Computed values

We ran HSE06 on Rb2LiAgThO4 (space group Cm) (remark: doubtful: the cell and its end members may not have kept one structure) and found that its enthalpy of mixing ΔH_mix from the C2/m end members Rb₂Li₂ThO₄ and Rb₂Ag₂ThO₄ is 26.70 meV/atom.